Simulation summary

crystal, case, theory, remark, result
"α-Al2O3 (0001) (hydroxylated, bridging OH: 15.3 nm⁻²)", "Cl atom (in AlCl2; bonded to Al; accepting an H bond from O; one of 2 alike) of the adsorbed product of the step O-H* + AlCl3 → O-AlCl2* + HCl, coverage 0.73 per nm²", r²SCAN+rVV10, the product may have lower forms, "length of the Cl–Al bond 2.29 angstrom; accepted H-bond length (H···acceptor, O donor) 2.15 angstrom; perpendicular height above the outermost heavy atom of the adsorbate-free substrate 2.6 angstrom"
clean Cu(111) surface, "Cl atom (bonded to Al) of intact adsorbed AlCl3, coverage 1.14 per nm²", r²SCAN+rVV10, -, length of the Cl–Al bond 2.11 angstrom; perpendicular height above the outermost heavy atom of the adsorbate-free substrate 3.3 angstrom